Computed values

DFT-PBEsol gives Ga3InN6Sc2 (Pm, No. 6) (-0.75% equibiaxial strain in (010)) an energy relative to the unstrained cell of 1.778 meV/atom and a mean in-plane stress, positive in tension of -3.433 GPa.
PET-MAD-S 1.6 (machine-learned potential) gives a sheet of C (-1.5% uniaxial strain along a shortest lattice vector) an energy relative to the unstrained cell of 5.507 meV/atom and a uniaxial stress, positive in tension of -4.601 N/m.
MACE-MPA-0 (machine-learned potential) gives BiNbO6Pb2 (Amm2, No. 38) (-1% equibiaxial strain in (010)) an energy relative to the unstrained cell of 0.937 meV/atom and a mean in-plane stress, positive in tension of -0.867 GPa.
PET-OMAD-S (machine-learned potential) predicts that Al5In3N8 (P3m1, No. 156) (+3% [0001] uniaxial strain) has an energy relative to the unstrained cell of 9.550 meV/atom and a uniaxial stress, positive in tension of 8.459 GPa.
DFT-PBEsol gives CdHgTe2 (P3m1, No. 156) (-1% equibiaxial strain in (0001)) an energy relative to the unstrained cell of 1.813 meV/atom and a mean in-plane stress, positive in tension of -0.779 GPa.
PET-OMAD-S (machine-learned potential) predicts that S2Te3Zn5 (R3m, No. 160) (-0.75% [1-100] uniaxial strain) has an energy relative to the unstrained cell of 0.289 meV/atom and a uniaxial stress, positive in tension of -0.517 GPa.
SevenNet-0 (machine-learned potential) predicts that Mn2CoNi (P2/m) (+1.2% biaxial strain in the (001) plane) has an energy relative to the unstrained cell of 2.567 meV/atom and a mean in-plane stress, positive in tension of 3.069 GPa.
SevenNet-l3i5 (machine-learned potential) predicts that Ag3InNi2 (P-6m2, No. 187) (+2% biaxial strain in (0001), no Poisson relaxation) has an energy relative to the unstrained cell of 8.770 meV/atom and a mean in-plane stress, positive in tension of 4.030 GPa.
r2SCAN+D3(BJ) gives MoSiSn (P3212, No. 153) (-1% equibiaxial strain in (0001)) an energy relative to the unstrained cell of 3.406 meV/atom and a mean in-plane stress, positive in tension of -3.457 GPa.
DFT-PBE predicts that a two-dimensional crystal of BrGeI (biaxial strain ε∥ = +0.5%) has an energy relative to the unstrained cell of 0.257 meV/atom and a mean in-plane stress, positive in tension of 0.155 N/m.
SevenNet-0+D3(BJ) (machine-learned potential) predicts that Br4Ge (P-43m, No. 215) (+1.5% equibiaxial strain in (001)) has an energy relative to the unstrained cell of 0.394 meV/atom and a mean in-plane stress, positive in tension of 0.117 GPa.
DFT (LDA) predicts that O3-CoNaO2 (R-3m, No. 166) (-4.5% [0001] uniaxial strain) has an energy relative to the unstrained cell of 12.36 meV/atom and a uniaxial stress, positive in tension of -9.746 GPa.
DFT-PBE predicts that MgO (-1.2% equibiaxial strain in (001)) has an energy relative to the unstrained cell of 2.936 meV/atom and a mean in-plane stress, positive in tension of -3.962 GPa.
PET-OMat-S+D3(BJ) (machine-learned potential) predicts that AlCl4Cu (P2/m, No. 10) (uniaxial [100] strain of +2.4%, laterally clamped) has an energy relative to the unstrained cell of 0.875 meV/atom and a uniaxial stress, positive in tension of 0.517 GPa.
DFT-PBE gives HfZrSiGeO8 (I-4m2) (+3.6% biaxial strain in the (001) plane, other dimensions held) an energy relative to the unstrained cell of 33.65 meV/atom and a mean in-plane stress, positive in tension of 11.78 GPa.
DFT-PBE predicts that K6O7Si2 (P21/c, No. 14) (+4.5% equibiaxial strain in (100)) has an energy relative to the unstrained cell of 15.27 meV/atom and a mean in-plane stress, positive in tension of 3.042 GPa.
DFT-r2SCAN gives wurtzite GaN (P63mc) (+1% biaxial strain in the (0001) plane, other dimensions held) an energy relative to the unstrained cell of 3.660 meV/atom and a mean in-plane stress, positive in tension of 5.022 GPa.
DFT-PBEsol gives CuAu-ordered AsGa2Sb (+0.8% equibiaxial strain in (100)) an energy relative to the unstrained cell of 1.113 meV/atom and a mean in-plane stress, positive in tension of 0.966 GPa.
DFT-PBEsol predicts that AlBN2 (Cm, No. 8) (+1.5% [010] uniaxial strain) has an energy relative to the unstrained cell of 3.975 meV/atom and a uniaxial stress, positive in tension of 9.892 GPa.
PBE+D3(BJ) gives PSe (P-3m1, No. 164) (+1.5% [11-20] uniaxial strain) an energy relative to the unstrained cell of 1.398 meV/atom and a uniaxial stress, positive in tension of 1.586 GPa.
MACE-MPA-0 (machine-learned potential) predicts that CoHf2PtSi4 (Pm, No. 6) (+4.5% biaxial strain in (001), no Poisson relaxation) (remark: doubtful: it relaxed to a cell whose proportions differ from the given one's by over 8%) has an energy relative to the unstrained cell of 46.25 meV/atom and a mean in-plane stress, positive in tension of 9.462 GPa.
DFT-r2SCAN predicts that a two-dimensional crystal of Se4SnZr (biaxial strain ε∥ = +1.5%) has an energy relative to the unstrained cell of 4.513 meV/atom and a mean in-plane stress, positive in tension of 1.099 N/m.
GFN1-xTB (tight binding) predicts that CHfN5Ti5 (Cm, No. 8) (+0.5% [100] uniaxial strain) has an energy relative to the unstrained cell of 0.254 meV/atom and a uniaxial stress, positive in tension of 1.398 GPa.
PET-MAD-S 1.6 (machine-learned potential) predicts that 14H-CSi (P3m1, No. 156) (uniaxial [11-20] strain of +1.6%, laterally clamped) has an energy relative to the unstrained cell of 3.620 meV/atom and a uniaxial stress, positive in tension of 6.970 GPa.